{"formula": "Ga2InAsSb2", "sg": "P3m1", "case": "zinc dopant on a gallium site (Zn_Ga) (site 2 of 4), sublattice concentration 1/12", "xc": "r²SCAN", "remark": "doubtful", "substitution energy E_sub [eV]": 0.3}